amorphous InGaZnO4 capped with amorphous Al2O3, O vacancy with added H (charge +3; 2.1 Å into the amorphous InGaZnO4 from the interface; nearest its centre are H at 0.0 Å, O at 1.0 Å and O at 2.2 Å) in a stack; PBEsol on HSE06 geometries (remark: atoms' shifts narrowly missed their lab check; one small model of the interface; includes a wider rearrangement of the stack; an unsure alignment; atoms move off their sites; the passivant doesn't stay bonded at the defect); initial-state O 1s core-electron binding energy shift (ΔCEBE) induced by the defect on one atom lying 3.4 Å from its centre, the higher in value of 2 classes at that radius: 0.71 eV; Ga 2p ΔBE due to the defect (initial state, single atom, r = 3.5 Å from the defect centre): 0.34 eV; O 1s ΔBE due to the defect (initial state, single atom, r = 3.5 Å from the defect centre): 0.75 eV; Al 2p ΔBE due to the defect (initial state, single atom, r = 3.6 Å from the defect centre): 1.12 eV
amorphous InGaZnO4 capped with amorphous HfO2, O vacancy with added F (charge +1; 0.9 Å into the amorphous InGaZnO4 from the interface; nearest its centre are F at 0.0 Å, In at 2.1 Å and Zn at 2.1 Å) in a stack; PBEsol on HSE06 geometries (remark: atoms' shifts narrowly missed their lab check; one small model of the interface; includes a wider rearrangement of the stack); initial-state contribution to the defect-induced O 1s binding-energy shift ΔE_B of an individual atom 3.6 Å from the defect center (algebraically 3rd highest of 3 distinct shifts at that distance): -0.38 eV; defect-induced ΔE_B(O 1s) (initial state, one atom 3.6 Å from the defect center, 2nd highest of 3 distinct values there): -0.07 eV; initial-state O 1s binding-energy shift caused by the defect (mean over 2 atoms 3.6 Å from the defect's centre, the highest in value of 3 sorts there): 0.07 eV
orthorhombic Hf0.5Zr0.5O2(100) slab supported on non-crystalline SiO2, O vacancy (charge 0; 0.4 Å into the orthorhombic Hf0.5Zr0.5O2 from the interface; nearest its centre are Si at 1.3 Å, Hf at 2.0 Å and Zr at 2.3 Å) in a stack; PBEsol on HSE06 geometries (remark: atoms' shifts narrowly missed their lab check; one small model of the interface; the alloy is an ordered stand-in); defect-induced chemical shift of the oxygen 1s binding energy (initial state, one atom, highest value among 3 environments at 2.4 Å from the defect centre): 0.25 eV; O 1s ΔBE due to the defect (initial state, single atom, r = 2.5 Å from the defect centre): -0.14 eV; O 1s ΔBE due to the defect (initial state, single atom, r = 2.9 Å from the defect centre): 0.00 eV; O 1s ΔBE due to the defect (initial state, single atom, r = 3.1 Å from the defect centre): -0.01 eV; O 1s ΔBE due to the defect (initial state, single atom, r = 3.2 Å from the defect centre): 0.01 eV; O 1s ΔBE due to the defect (initial state, single atom, r = 3.3 Å from the defect centre): 0.14 eV
a-SiO2-coated a-InGaZnO4 (model structure 2), O vacancy with added F (charge +1; 0.5 Å into the amorphous SiO2 from the interface; nearest its centre are F at 0.0 Å, Si at 1.6 Å and In at 2.3 Å) in a stack; PBEsol on HSE06 geometries (remark: atoms' shifts narrowly missed their lab check; one small model of the interface; includes a wider rearrangement of the stack); defect-induced O 1s core-level binding energy shift (initial-state approximation, single atom at 3.6 Å from the defect centre, lower-valued of 2 groups there): -0.29 eV; initial-state O 1s core-electron binding energy shift (ΔCEBE) induced by the defect on one atom lying 3.6 Å from its centre, the higher in value of 2 classes at that radius: 0.83 eV; O 1s ΔBE due to the defect (initial state, single atom, r = 3.7 Å from the defect centre): 0.25 eV; Si 2p ΔBE due to the defect (initial state, single atom, r = 3.7 Å from the defect centre): 0.40 eV
HfO2 on (001)-oriented Si, O vacancy (charge 0; 3.2 Å into the amorphous HfO2 from the interface; nearest its centre are Hf at 2.1 Å, Hf at 2.1 Å and Hf at 2.3 Å) in a stack; PBEsol on HSE06 geometries (remark: atoms' shifts narrowly missed their lab check; one small model of the interface); initial-state O 1s core-electron binding energy shift (ΔCEBE) induced by the defect on one atom lying 2.9 Å from its centre, the higher in value of 2 classes at that radius: 0.14 eV; O 1s ΔBE due to the defect (initial state, single atom, r = 3.0 Å from the defect centre): 0.07 eV; O 1s ΔBE due to the defect (initial state, single atom, r = 3.1 Å from the defect centre): 0.06 eV; O 1s ΔBE due to the defect (initial state, single atom, r = 3.2 Å from the defect centre): 0.06 eV; O 1s ΔBE due to the defect (initial state, single atom, r = 3.4 Å from the defect centre): 0.01 eV; defect-induced Hf 4f BE shift without final-state effects (mean of 2 atoms 3.6 Å from the defect center): 0.06 eV
amorphous HfO2 on monolayer WS2, O vacancy (charge +1; spin moment 1 μB; 3.2 Å into the amorphous HfO2 from the interface; nearest its centre are Hf at 1.9 Å, Hf at 2.0 Å and O at 2.4 Å) in a stack; PBEsol on HSE06+D3(BJ) geometries (remark: atoms' shifts narrowly missed their lab check; one small model of the interface); O 1s ΔBE due to the defect (initial state, single atom, r = 3.6 Å from the defect centre): 0.10 eV
amorphous ZrO2 on amorphous SiO2, O vacancy (charge +2; 3.1 Å into the amorphous SiO2 from the interface; nearest its centre are O at 1.3 Å, O at 2.1 Å and Si at 2.2 Å) in a stack; PBEsol on HSE06 geometries (remark: atoms' shifts narrowly missed their lab check; one small model of the interface); O 1s ΔBE due to the defect (initial state, single atom, r = 3.5 Å from the defect centre): 1.58 eV; Si 2p ΔBE due to the defect (initial state, single atom, r = 3.5 Å from the defect centre): 0.78 eV; O 1s ΔBE due to the defect (initial state, single atom, r = 3.6 Å from the defect centre): 0.53 eV; defect-induced O 1s core-level binding energy shift (initial-state approximation, single atom at 3.7 Å from the defect centre, lower-valued of 2 groups there): 0.33 eV; initial-state O 1s core-electron binding energy shift (ΔCEBE) induced by the defect on one atom lying 3.7 Å from its centre, the higher in value of 2 classes at that radius: 0.67 eV
SiO2 on Si0.5Ge0.5(001) biaxially strained to the Si lattice constant, interstitial H (charge -1; 2.0 Å into the amorphous SiO2 from the interface; nearest its centre are H at 0.0 Å, Si at 1.5 Å and O at 2.4 Å) in a stack; PBEsol on HSE06 geometries (remark: atoms' shifts narrowly missed their lab check; one small model of the interface; the alloy is an ordered stand-in); initial-state O 1s core-electron binding energy shift (ΔCEBE) induced by the defect on one atom lying 2.6 Å from its centre, the higher in value of 2 classes at that radius: -0.14 eV; Ge 2p ΔBE due to the defect (initial state, single atom, r = 2.6 Å from the defect centre): -1.22 eV; Si 2p ΔBE due to the defect (initial state, single atom, r = 2.9 Å from the defect centre): -0.23 eV; O 1s ΔBE due to the defect (initial state, single atom, r = 2.9 Å from the defect centre): -0.37 eV; Si 2p ΔBE due to the defect (initial state, single atom, r = 3.0 Å from the defect centre): -0.48 eV; O 1s ΔBE due to the defect (initial state, single atom, r = 3.3 Å from the defect centre): -0.32 eV
amorphous Al2O3 between Mo(110) electrodes with 6.2 more O per nm², O vacancy (3.7 Å into the amorphous Al2O3 from the electrode's outer plane; nearest its centre are Al at 1.7 Å, Al at 1.8 Å and Al at 1.9 Å) in a stack; PBEsol on r2SCAN geometries (remark: atoms' shifts narrowly missed their lab check; one small model of the interface; the stack has a lower, rebuilt form); O 1s ΔBE due to the defect (initial state, single atom, r = 2.7 Å from the defect centre): 0.07 eV; defect-induced O 1s BE shift without final-state effects (mean of 3 atoms 2.8 Å from the defect center): 0.01 eV; defect-induced O 1s core-level binding energy shift (initial-state approximation, single atom at 2.9 Å from the defect centre, lower-valued of 2 groups there): -0.10 eV; initial-state O 1s core-electron binding energy shift (ΔCEBE) induced by the defect on one atom lying 2.9 Å from its centre, the higher in value of 2 classes at that radius: 0.04 eV; O 1s ΔBE due to the defect (initial state, single atom, r = 3.1 Å from the defect centre): 0.06 eV; O 1s ΔBE due to the defect (initial state, single atom, r = 3.2 Å from the defect centre): 0.01 eV
amorphous Al2O3 on amorphous InGaZn4O7, interstitial O (charge 0; 2.5 Å into the amorphous InGaZn4O7 from the interface; nearest its centre are O at 0.0 Å, In at 2.1 Å and In at 2.1 Å) in a stack; PBEsol on HSE06 geometries (remark: atoms' shifts narrowly missed their lab check; one small model of the interface; includes a wider rearrangement of the stack; atoms move off their sites); initial-state O 1s core-electron binding energy shift (ΔCEBE) induced by the defect on one atom lying 2.8 Å from its centre, the higher in value of 2 classes at that radius: 0.06 eV; Zn 2p ΔBE due to the defect (initial state, single atom, r = 2.8 Å from the defect centre): 0.07 eV; O 1s ΔBE due to the defect (initial state, single atom, r = 3.1 Å from the defect centre): 0.15 eV; O 1s ΔBE due to the defect (initial state, single atom, r = 3.2 Å from the defect centre): 0.15 eV; Zn 2p ΔBE due to the defect (initial state, single atom, r = 3.3 Å from the defect centre): 0.04 eV; O 1s ΔBE due to the defect (initial state, single atom, r = 3.4 Å from the defect centre): -0.01 eV
TiN(001)/amorphous SiO2/TiN(001) with an excess of 1.7 O atoms nm⁻², Ti on Si's site (2.1 Å into the amorphous SiO2 from the electrode's outer plane; nearest its centre are Ti at 0.0 Å, O at 1.9 Å and O at 1.9 Å) in a stack; PBEsol on r2SCAN geometries (remark: atoms' shifts narrowly missed their lab check; one small model of the interface); defect-induced O 1s core-level binding energy shift (initial-state approximation, single atom at 1.9 Å from the defect centre, lower-valued of 2 groups there): -0.95 eV; initial-state O 1s core-electron binding energy shift (ΔCEBE) induced by the defect on one atom lying 1.9 Å from its centre, the higher in value of 2 classes at that radius: -0.23 eV; defect-induced O 1s core-level binding energy shift (initial-state approximation, single atom at 2.0 Å from the defect centre, lower-valued of 2 groups there): -0.89 eV; initial-state O 1s core-electron binding energy shift (ΔCEBE) induced by the defect on one atom lying 2.0 Å from its centre, the higher in value of 2 classes at that radius: 0.49 eV; N 1s ΔBE due to the defect (initial state, single atom, r = 2.1 Å from the defect centre): 0.37 eV; Si 2p ΔBE due to the defect (initial state, single atom, r = 2.6 Å from the defect centre): -0.21 eV
amorphous In3GaZn2O8 capped with amorphous HfO2, interstitial H (charge +1; 6.2 Å into the amorphous In3GaZn2O8 from the interface; nearest its centre are H at 0.0 Å, O at 1.0 Å and O at 1.4 Å) in a stack; PBEsol on HSE06 geometries (remark: atoms' shifts narrowly missed their lab check; one small model of the interface); O 1s ΔBE due to the defect (initial state, single atom, r = 1.0 Å from the defect centre): 0.60 eV; O 1s ΔBE due to the defect (initial state, single atom, r = 1.4 Å from the defect centre): 0.21 eV; In 3d ΔBE due to the defect (initial state, single atom, r = 2.4 Å from the defect centre): 0.36 eV; Ga 2p ΔBE due to the defect (initial state, single atom, r = 2.5 Å from the defect centre): 0.30 eV; In 3d ΔBE due to the defect (initial state, single atom, r = 2.5 Å from the defect centre): 0.18 eV; Zn 2p ΔBE due to the defect (initial state, single atom, r = 2.7 Å from the defect centre): 0.09 eV
sandwich of m-phase HfO2(010) between molybdenum (110) slabs (oxygen content raised by 5.6 atoms per nm²), interstitial H (1.6 Å into the monoclinic HfO2(010) from the electrode's outer plane; nearest its centre are H at 0.0 Å, Mo at 1.8 Å and Hf at 2.0 Å) in a stack; PBEsol on r2SCAN geometries (remark: atoms' shifts narrowly missed their lab check; one small model of the interface); initial-state O 1s core-electron binding energy shift (ΔCEBE) induced by the defect on one atom lying 2.7 Å from its centre, the higher in value of 2 classes at that radius: 0.00 eV; Mo 3d ΔBE due to the defect (initial state, single atom, r = 2.8 Å from the defect centre): 0.01 eV; Mo 3d ΔBE due to the defect (initial state, single atom, r = 2.9 Å from the defect centre): -0.21 eV; Hf 4f ΔBE due to the defect (initial state, single atom, r = 3.3 Å from the defect centre): -0.05 eV; defect-induced O 1s BE shift without final-state effects (mean of 2 atoms 3.4 Å from the defect center): -0.05 eV; Mo 3d ΔBE due to the defect (initial state, single atom, r = 3.4 Å from the defect centre): 0.08 eV
β-phase Ga2O3(-201) with an amorphous SiO2 overlayer, interstitial H (charge +1; 0.3 Å into the β-Ga2O3 from the interface; nearest its centre are H at 0.0 Å, O at 1.0 Å and Ga at 2.6 Å) in a stack; PBEsol on HSE06 geometries (remark: atoms' shifts narrowly missed their lab check; one small model of the interface; a lower structure may be missing); O 1s ΔBE due to the defect (initial state, single atom, r = 1.0 Å from the defect centre): 2.27 eV; defect-induced Ga 2p core-level binding energy shift (initial-state approximation, single atom at 2.6 Å from the defect centre, lower-valued of 2 groups there): 0.70 eV; initial-state Ga 2p core-electron binding energy shift (ΔCEBE) induced by the defect on one atom lying 2.6 Å from its centre, the higher in value of 2 classes at that radius: 0.84 eV; Ga 2p ΔBE due to the defect (initial state, single atom, r = 2.7 Å from the defect centre): 0.72 eV; defect-induced O 1s BE shift without final-state effects (mean of 2 atoms 2.9 Å from the defect center): 0.50 eV; defect-induced O 1s BE shift without final-state effects (mean of 3 atoms 3.0 Å from the defect center): 0.44 eV
Al2O3/GaN(0001) stack, interstitial H (charge +1; 2.1 Å into the amorphous Al2O3 from the interface at the N face (000-1) of GaN; nearest its centre are H at 0.0 Å, O at 1.0 Å and O at 1.6 Å) in a stack; PBEsol on HSE06 geometries (remark: atoms' shifts narrowly missed their lab check; one small model of the interface; the glass has partly ordered; includes a wider rearrangement of the stack); O 1s ΔBE due to the defect (initial state, single atom, r = 3.3 Å from the defect centre): 0.49 eV; O 1s ΔBE due to the defect (initial state, single atom, r = 3.4 Å from the defect centre): -0.36 eV
SiO2/4H-SiC structure (polar faces) after nitridation, O vacancy (charge +2; 3.9 Å into the amorphous SiO2 from the interface at the Si face (0001) of 4H-SiC; nearest its centre are O at 2.3 Å, Si at 2.3 Å and Si at 2.5 Å) in a stack; PBEsol on HSE06 geometries (remark: atoms' shifts narrowly missed their lab check; one small model of the interface); O 1s ΔBE due to the defect (initial state, single atom, r = 3.0 Å from the defect centre): 2.13 eV; O 1s ΔBE due to the defect (initial state, single atom, r = 3.1 Å from the defect centre): 1.19 eV; N 1s ΔBE due to the defect (initial state, single atom, r = 3.2 Å from the defect centre): 1.19 eV; O 1s ΔBE due to the defect (initial state, single atom, r = 3.3 Å from the defect centre): 0.72 eV; Si 2p ΔBE due to the defect (initial state, single atom, r = 3.5 Å from the defect centre): 1.39 eV; Si 2p ΔBE due to the defect (initial state, single atom, r = 3.7 Å from the defect centre): 1.12 eV
HfO2/SiO2/Si(001), O vacancy (charge +2; 0.1 Å into the amorphous HfO2 from the SiO2/HfO2 interface nearest the channel's upper face; nearest its centre are O at 0.7 Å, Hf at 2.2 Å and Hf at 2.3 Å) in a stack; PBEsol on HSE06 geometries (remark: atoms' shifts narrowly missed their lab check; one small model of the interface; includes a wider rearrangement of the stack; atoms move off their sites); O 1s ΔBE due to the defect (initial state, single atom, r = 3.2 Å from the defect centre): 0.34 eV; O 1s ΔBE due to the defect (initial state, single atom, r = 3.3 Å from the defect centre): 0.37 eV; Si 2p ΔBE due to the defect (initial state, single atom, r = 3.4 Å from the defect centre): 0.26 eV; O 1s ΔBE due to the defect (initial state, single atom, r = 3.6 Å from the defect centre): 0.08 eV
O-enriched TiN(001)/monoclinic HfO2(010)/TiN(001) heterostructure (O excess of 7.5 nm⁻²), interstitial N (in the electrode's outer plane; nearest its centre are N at 0.0 Å, N at 1.4 Å and Ti at 2.0 Å) in a stack; PBEsol on r2SCAN geometries (remark: atoms' shifts narrowly missed their lab check; one small model of the interface; includes a wider rearrangement of the stack); defect-induced O 1s core-level binding energy shift (initial-state approximation, single atom at 2.8 Å from the defect centre, lower-valued of 2 groups there): 0.11 eV; initial-state O 1s core-electron binding energy shift (ΔCEBE) induced by the defect on one atom lying 2.8 Å from its centre, the higher in value of 2 classes at that radius: 0.37 eV; O 1s ΔBE due to the defect (initial state, single atom, r = 2.9 Å from the defect centre): 0.06 eV; defect-induced N 1s core-level binding energy shift (initial-state approximation, single atom at 2.9 Å from the defect centre, lower-valued of 2 groups there): -0.19 eV; initial-state N 1s core-electron binding energy shift (ΔCEBE) induced by the defect on one atom lying 2.9 Å from its centre, the higher in value of 2 classes at that radius: -0.13 eV; defect-induced N 1s core-level binding energy shift (initial-state approximation, single atom at 3.1 Å from the defect centre, lower-valued of 2 groups there): -0.21 eV
W(110)/a-SiO2/W(110) (+1.8 O/nm²), interstitial O (1.2 Å outside the electrode's outer plane; nearest its centre are O at 0.0 Å, W at 2.0 Å and W at 2.1 Å) in a stack; PBEsol on r2SCAN geometries (remark: atoms' shifts narrowly missed their lab check; one small model of the interface; the stack has a lower, rebuilt form); O 1s ΔBE due to the defect (initial state, single atom, r = 3.1 Å from the defect centre): -0.09 eV; Si 2p ΔBE due to the defect (initial state, single atom, r = 3.1 Å from the defect centre): -0.11 eV; Si 2p ΔBE due to the defect (initial state, single atom, r = 3.2 Å from the defect centre): -0.09 eV; defect-induced O 1s BE shift without final-state effects (mean of 2 atoms 3.2 Å from the defect center): -0.08 eV; W 4f ΔBE due to the defect (initial state, single atom, r = 3.3 Å from the defect centre): -0.08 eV; O 1s ΔBE due to the defect (initial state, single atom, r = 3.4 Å from the defect centre): -0.10 eV
SiO2 on (001)-oriented Si, Si dangling bond (backed by two Si and one O) (charge 0; spin moment 1 μB; 1.3 Å into the Si from the interface; nearest its centre are Si at 0.0 Å, O at 1.6 Å and Si at 2.3 Å) in a stack; PBEsol on HSE06 geometries (remark: atoms' shifts narrowly missed their lab check; one small model of the interface); O 1s ΔBE due to the defect (initial state, single atom, r = 3.8 Å from the defect centre): 0.00 eV; Si 2p ΔBE due to the defect (initial state, single atom, r = 3.9 Å from the defect centre): 0.00 eV; O 1s ΔBE due to the defect (initial state, single atom, r = 3.9 Å from the defect centre): 0.00 eV; O 1s ΔBE due to the defect (initial state, single atom, r = 4.1 Å from the defect centre): 0.03 eV; defect-induced Si 2p BE shift without final-state effects (mean of 3 atoms 4.3 Å from the defect center): 0.01 eV
amorphous ZrO2 between TiN(001) electrodes with 5.2 more O per nm², O vacancy (3.9 Å into the amorphous ZrO2 from the electrode's outer plane; nearest its centre are O at 0.6 Å, Zr at 1.9 Å and Zr at 2.1 Å) in a stack; PBEsol on r2SCAN geometries (remark: atoms' shifts narrowly missed their lab check; one small model of the interface; includes a wider rearrangement of the stack; atoms move off their sites; the defect has rebonded away from its first site); O 1s ΔBE due to the defect (initial state, single atom, r = 3.5 Å from the defect centre): -0.18 eV; Zr 3d ΔBE due to the defect (initial state, single atom, r = 3.5 Å from the defect centre): 0.18 eV; Zr 3d ΔBE due to the defect (initial state, single atom, r = 3.6 Å from the defect centre): -0.32 eV; O 1s ΔBE due to the defect (initial state, single atom, r = 3.6 Å from the defect centre): 0.29 eV
amorphous SiO2 capped with amorphous HfO2, O vacancy with added H (charge +3; 0.9 Å into the amorphous HfO2 from the interface; nearest its centre are H at 0.0 Å, O at 1.0 Å and Hf at 2.8 Å) in a stack; PBEsol on HSE06 geometries (remark: atoms' shifts narrowly missed their lab check; one small model of the interface; includes a wider rearrangement of the stack; atoms move off their sites; the passivant doesn't stay bonded at the defect); defect-induced O 1s core-level binding energy shift (initial-state approximation, single atom at 3.1 Å from the defect centre, lower-valued of 2 groups there): 0.27 eV; initial-state O 1s core-electron binding energy shift (ΔCEBE) induced by the defect on one atom lying 3.1 Å from its centre, the higher in value of 2 classes at that radius: 1.10 eV; Hf 4f ΔBE due to the defect (initial state, single atom, r = 3.1 Å from the defect centre): 0.45 eV; O 1s ΔBE due to the defect (initial state, single atom, r = 3.2 Å from the defect centre): 0.62 eV; O 1s ΔBE due to the defect (initial state, single atom, r = 3.3 Å from the defect centre): 0.51 eV; O 1s ΔBE due to the defect (initial state, single atom, r = 3.5 Å from the defect centre): 0.50 eV
TiN(111)/o-Hf0.5Zr0.5O2/TiN(111) heterostructure with extra O at an areal density of 5.6 nm⁻², interstitial N (1.5 Å outside the electrode's outer plane that the polarization points towards; nearest its centre are N at 0.0 Å, Ti at 2.1 Å and Hf at 2.1 Å) in a stack; PBEsol on r2SCAN geometries (remark: atoms' shifts narrowly missed their lab check; one small model of the interface; the oxide has a head-to-head domain wall; includes a wider rearrangement of the stack); initial-state O 1s core-electron binding energy shift (ΔCEBE) induced by the defect on one atom lying 2.8 Å from its centre, the higher in value of 2 classes at that radius: -0.07 eV; O 1s ΔBE due to the defect (initial state, single atom, r = 3.0 Å from the defect centre): -0.14 eV; N 1s ΔBE due to the defect (initial state, single atom, r = 3.0 Å from the defect centre): -0.04 eV; O 1s ΔBE due to the defect (initial state, single atom, r = 3.1 Å from the defect centre): -0.03 eV; defect-induced N 1s BE shift without final-state effects (mean of 2 atoms 3.1 Å from the defect center): -0.02 eV; defect-induced O 1s BE shift without final-state effects (mean of 3 atoms 3.2 Å from the defect center): -0.10 eV
SiO2 on GaN(1-100), N vacancy with added 2 H (charge 0; spin moment 1 μB; 0.3 Å into the amorphous SiO2 from the interface; nearest its centre are O at 1.5 Å, H at 1.7 Å and H at 2.2 Å) in a stack; PBEsol on HSE06 geometries (remark: atoms' shifts narrowly missed their lab check; one small model of the interface; atoms move off their sites; a lower structure may be missing); O 1s ΔBE due to the defect (initial state, single atom, r = 3.5 Å from the defect centre): 0.05 eV; O 1s ΔBE due to the defect (initial state, single atom, r = 3.8 Å from the defect centre): 0.42 eV; N 1s ΔBE due to the defect (initial state, single atom, r = 3.9 Å from the defect centre): -0.13 eV; Ga 2p ΔBE due to the defect (initial state, single atom, r = 3.9 Å from the defect centre): -0.10 eV; O 1s ΔBE due to the defect (initial state, single atom, r = 4.8 Å from the defect centre): 0.17 eV; N 1s ΔBE due to the defect (initial state, single atom, r = 4.8 Å from the defect centre): -0.12 eV